Calculated properties

[r2SCAN meta-GGA] Pt₂Si (I4/mmm): shear strain γ at the maximum of the stress–strain curve = 25 %, ideal shear strength on the (001) plane along the a axis = 9.84 GPa
[r2SCAN meta-GGA] SbTaTi (I4/mmm): shear strain γ at the maximum of the stress–strain curve = 22 %, ideal shear strength on the (001) plane along the a axis = 4.84 GPa
[r2SCAN meta-GGA] EuGe2-type CaSi₂ (P3̄m1): shear strain γ at the maximum of the stress–strain curve = 25 %, ideal shear strength on the (001) plane along the a axis = 4.75 GPa